| compound | space group | theory | hole effective mass m<sub>h</sub>* harmonically averaged over directions [m_0] |
|---|---|---|---|
| Be<sub>2</sub>Cd<sub>5</sub>S<sub>7</sub> | R3m | PBEsol | 0.432 |
| Li4AgCl5 | Immm | PBE | 1.540 |